DFT results

Crystal; System; Method; Remark; Length of the shortest cobalt–cobalt bond [Å]; Largest bonded Co–Co distance [Å]; Length of the Co-Al bond to the adsorbed species [Å]
adsorbate-free Co(0001); "surface Co atom (bonded to 9 Co, and to Al of the adsorbate; level with the adsorbate-free surface's top heavy atom; one of 3 alike) beside the adsorbed product of the step AlMe* → Al* + Me* (earlier: AlMe3 monomer dissociates at its bond to Me, then the fragment gives Me to the face), coverage 1.19 per nm²"; r²SCAN+rVV10; the product may have lower forms; 2.36; 2.60; 2.32